First-principles data

Within HSEsol, the (010) facet of imiterite (Ag2HgS2) (P21/c) (11.8 Å slab) is found to have a calculated band gap of 1.61 eV.
a Pb3 S3 Se1 Sn1(11-20) slab (R3m) (4.2 Å slab) was studied in r²SCAN, where its calculated band gap equals 1.74 eV.
Within HSE06, an intermetallic Hf2CoSn(010) slab (P21/m) (5.4 Å slab) is found to have a calculated band gap of 0.00 eV.
Within PBEsol, intermetallic Zr3Rh2AuAl3 (P-62m) is found to have a calculated band gap of 0.00 eV.
Within LDA, intermetallic HfGaTl2 (Fmmm) is found to have a calculated band gap of 0.00 eV.
Within SOGGA, the (001) surface of Lu2Te3 (Fddd) (6.3 Å film) is found to have a calculated band gap of 1.08 eV.
The (001) facet of cesium zinc bromide CsZnBr3 (C2/m) (5.8 Å slab) was studied in PBEsol, where its calculated band gap equals 4.13 eV.
a Ge3 Se4 Sn2 Te1(010) slab (Cm) (4.1 Å slab) was studied in HISS+SOC, where its calculated band gap equals 1.59 eV.
A (110) film of Au4Si (about 8 Å thick, with Cd for the outermost Au) was studied in HISS+SOC, where its calculated band gap equals 0.00 eV.
Within HSE06, rhombohedral barium bismuthate is found to have a calculated band gap of 1.01 eV.
Br2 Sr2 Te1 (R-3m) was studied in rVV10, where its calculated band gap equals 2.66 eV.
Within HSE06, the (110) surface of TiVWMn (F-43m) (6.4 Å film) is found to have a calculated band gap of 0.00 eV.
The (11-20) surface of PdNi (P3m1) (7.9 Å film) was studied in WC, where its calculated band gap equals 0.00 eV.
Within HISS+SOC, the (100) facet of scandium silver selenide ScAgSe2 (P212121) (6.0 Å slab) is found to have a calculated band gap of 2.42 eV.
A (11-20) film of PbSnTe2 (about 9 Å thick ({110} on the underlying cubic axes), with Se for the outermost Te) was studied in HSE06, where its calculated band gap equals 1.07 eV.
The (010) facet of calcium yttrium zirconium nitride Ca3YZr2N6 (C2/m) (15.1 Å slab) was studied in HISS, where its calculated band gap equals 0.00 eV.
A sheet of CdCl2-type CdBr2 (R-3m) (5 layers) was studied in rev-vdW-DF2, where its calculated band gap equals 2.69 eV. In the lab, bulk CdBr2 (R-3m) shows a band gap of 4.47 eV.
The (110) facet of platinum nickel antimonide PtNiSb4 (P2/m) (9.5 Å slab) was studied in r²SCAN, where its calculated band gap equals 0.00 eV.
Within HSE06, Ca1 O6 Sn1 Te1 (P312) is found to have a calculated band gap of 4.69 eV.
an intermetallic Pd2AuCu2(001) slab (C2/m) (4.3 Å slab) was studied in HSE06, where its calculated band gap equals 0.00 eV.
Mo2 S6 Se4 W3 (Cm) was studied in HISS, where its calculated band gap equals 1.59 eV.
Within HSE06+D3(BJ), a two-dimensional structure of Bi1 Se4 Te1 (P2/m) (layer count 2) is found to have a calculated band gap of 0.00 eV.
an intermetallic TaWMo4Al2(11-20) slab (R-3m) (6.6 Å slab) was studied in HSE06, where its calculated band gap equals 0.00 eV.
Within HSE12, the (100) surface of ZrPd5Ag2 (I4/mmm) (6.0 Å film) is found to have a calculated band gap of 0.00 eV.